First-principles data

We ran r²SCAN+rVV10 on LiTlPo [P4/nmm] and found that its avg. Bader vol. (Li) is 4.1 Å^3, its avg. Bader vol. (Tl) is 34.4 Å^3 and its avg. Bader vol. (Po) is 50.7 Å^3. When KCo₂SbCl₈ [R3̄] is calculated with r²SCAN+U+rVV10, the avg. Bader vol. (K) is 24.2 Å^3, the avg. Bader vol. (Co) is 12.9 Å^3, the avg. Bader vol. (Sb) is 18.5 Å^3 and the avg. Bader vol. (Cl) is 30.4 Å^3. We ran r²SCAN+rVV10 on Fr₃NbTeS₃ [R3m] and found that its avg. Bader vol. (Fr) is 44.2 Å^3, its avg. Bader vol. (Nb) is 15.5 Å^3, its avg. Bader vol. (Te) is 49.1 Å^3 and its avg. Bader vol. (S) is 39.6 Å^3. When Ti₅Sn [Cmmm] is calculated with r²SCAN, the avg. Bader vol. (Ti) is 15.4 Å^3 and the avg. Bader vol. (Sn) is 29.4 Å^3. We ran r²SCAN on Y₂Al [P6₃/mmc] and found that its avg. Bader vol. (Y) is 20.2 Å^3 and its avg. Bader vol. (Al) is 39.6 Å^3. We ran r²SCAN+U on CsUCl₅ [C2/c] and found that its avg. Bader vol. (Cs) is 41.1 Å^3, its avg. Bader vol. (U) is 19.2 Å^3 and its avg. Bader vol. (Cl) is 35.7 Å^3. We ran r²SCAN on YAg₃Sc₂Se₆ [C2/m] and found that its avg. Bader vol. (Ag) is 19.6 Å^3, its avg. Bader vol. (Y) is 15.0 Å^3, its avg. Bader vol. (Sc) is 11.0 Å^3 and its avg. Bader vol. (Se) is 29.5 Å^3. We ran r²SCAN+rVV10 on Ba₃Au₄P₂ [C2/m] and found that its avg. Bader vol. (Ba) is 25.5 Å^3, its avg. Bader vol. (Au) is 27.4 Å^3 and its avg. Bader vol. (P) is 24.8 Å^3.